Calculated properties

With HSE06@PBE, we obtain for the point defect V_S^{0} (next to 4 Zn) in Zn2MgS3 in P3m1 (under +1% of biaxial strain in the (0001) plane ({111} on the underlying cubic axes), 24-atom cell) a calculated widest gap near the Fermi level of 2.265 eV and a calculated gap between filled and empty levels of 2.265 eV.
Calculations on the point defect V_Mo^{0} (6-fold site) in Mo3B2 in P4/mbm (30-atom cell) with GGA-PBE yield a mean outward shift of the defect site's first shell of neighbours of -0.032 Å and a largest shift of a host atom of 0.061 Å.